Computed values

Calculations on Cu on Al's site in alpha-Al2O3 (space group R-3c) (charge +1, spin 1/2, about C1 symmetry, nucleus: Cu with 6 O at 1.86 to 1.99 Å, part of the defect and with the most spin) with DD-PBE0 on HSE06 geometries (remark: transition-metal guests' couplings missed their lab check; much of the isotropic part may be the PAW potential's error; the orbital term is left out, and may be large) yield a ⁶³Cu isotropic hyperfine constant of -344 MHz. With r2SCAN on HSE06 geometries, we obtain for Cu_Ti in anatase TiO₂ (charge +2, spin 5/2, about Cs symmetry, nucleus: Cu with 6 O at 1.93 to 2.01 Å, part of the defect and with the most spin) (remark: transition-metal guests' couplings missed their lab check; a lower, rearranged state exists; much of the isotropic part may be the PAW potential's error; the orbital term is left out, and may be large) a ⁶³Cu isotropic hyperfine constant of -126 MHz. With DD-PBE0 on HSE06 geometries, we obtain for Cu_Si in quartz (SiO₂) (space group P3₂21, no. 154) (charge -1, spin 1, about C2 symmetry, nucleus: Cu with 4 O at 1.81 to 1.82 Å, part of the defect and with the most spin) (remark: transition-metal guests' couplings missed their lab check; much of the isotropic part may be the PAW potential's error; the orbital term is left out, and may be large) a ⁶³Cu isotropic hyperfine constant of -301 MHz.